Calculated properties

[r2SCAN+rVV10] short-circuited NbN(111)/Al₀.₈₆B₀.₁₄N(0001)/NbN(111) capacitor with a wurtzite film and Nb-terminated electrodes, film thickness 8 cation layers, ordered zigzag chains of the minor cation, B1-NbN constrained to the film's in-plane lattice, one domain (remark: not checked against measurements): mean out-of-plane polar cation–anion off-centring in the bulk material = 0.56 Å
[r2SCAN+rVV10] Au(111)/Pca2_1-HfO₂(111)/Au(111) junction in short circuit, MFM stack with abrupt interfaces, single-domain FE of 6 cation layers, FCC gold strained to the FE lattice, P counted from nonpolar cubic fluorite (remark: not checked against measurements): mean out-of-plane polar cation–anion off-centring in the bulk material = 0.17 Å
[r2SCAN+rVV10] shorted capacitor of wurtzite Al0.67Sc0.33N (0001) on Pt(111) and under Ti(0001), 8 cation planes thick, ordered alloy with zigzag chains of the rarer cation, fcc Pt and hcp Ti strained to fit the film, single domain, polarized away from the top interface (remark: not checked against measurements): mean out-of-plane polar cation–anion off-centring in the bulk material = 0.50 Å
[r2SCAN+rVV10] polar Pca2_1 ZrO₂(111) slab between the (0001) faces of two cobalt electrodes shorted together, 6 cation layers, hexagonal close-packed Co strained into lattice match with the film, sharp-interface monodomain model, P relative to Fm-3m fluorite (remark: not checked against measurements): mean out-of-plane polar cation–anion off-centring in the bulk material = 0.17 Å